formula, space group, case, functional, remark, surface energy per unit area [J/m²]
Mn2CoNi, P4/mmm, "(110) face, 8.1 Å film", GGA-PBEsol, -, 2.4
PdNiGaAs, Pmn21, "(010) face, 11.3 Å film", PET-MAD-S 1.6 (machine-learned potential), -, 1.3
CdZn4Se5, R3m, "(11-20) face, 6.1 Å film", SCAN, doubtful: it includes the strain energy of another functional's geometry, 0.4
FeNi2, I4/mmm, "(110) face, 7.1 Å film", GGA-PBE, -, 2.3
hafnium titanate, P21/m, "(010) face, 5.5 Å film", MACE-MPA-0 (machine-learned potential), doubtful: the cell's symmetry or starting geometry may have kept it from a lower structure, 0.9
B20 manganese monosilicide, -, "(001) face, 8.9 Å film", r²SCAN, doubtful: it includes the strain energy of another functional's geometry, 1.8
CoFe, Pm-3m, "(110) surface, 11.9 Å film", EAM (force field), -, 1.8
LaCoSi, P4/nmm, "(100) surface, 10.1 Å film", SevenNet-0 (machine-learned potential), -, 1.0